ScSbTe (Pnma) by r2SCAN+rVV10 with the gap of HSE06, with independent particles → imaginary part of the film's refractive index at 193 nm 2.30, thin-film refractive index (n) at λ = 193 nm 1.23
Ba3Hf2O7 (I4/mmm) by r2SCAN, at 300 K with vibrations → r2SCAN volume at 300 K including vibrational effects 15.99 Å^3/atom
Cd2ZnSe3 (Imm2) by AMSET without the carriers' screening of phonons (r2SCAN's bands fitted to HSE06's, with spin-orbit coupling) → Fröhlich scattering fraction for electrons in the impurity-free crystal at 600 K 97 %, thermoelectric power factor (PF) anisotropy ratio, best/worst axis, with electron doping optimised for the best axis (AMSET, T = 600 K) 1.0, AMSET-calculated best-axis power factor (PF) at 600 K, maximized over electron concentration 4.1 μW/(cm K²), electron conductivity σn at 600 K (10¹⁹ electrons/cm³, AMSET) 192 S/cm, electron mobility at n = 10¹⁹ cm⁻³ and 600 K (AMSET) 120 cm²/Vs
ScPdZn (Cmcm) by GGA-PBEsol → electron-phonon resistivity at 300 K 17.3 μΩ cm
ScVO3 (Ibca) by r2SCAN+U with independent particles and r2SCAN+U's gap, at long wavelengths → long-wavelength birefringence in the independent-particle approximation 0.086, long-wavelength refractive index (IPA) 2.25
ordered Mg0.75Cd0.25Te (P-43m) by r2SCAN+rVV10 → computed Kane energy at the minimum direct band gap 10.29 eV
AgCu2(O2)(SO4)2 (P-1) by r2SCAN+U (remark: the magnetic order is undecided) → maximum magnetic moment on an individual atom 0.76 μ_B, magnetisation μ0M 0.19 T
NaLi2AsO4 (Pmn21) by HSE06 → heat of formation -1.93 eV/atom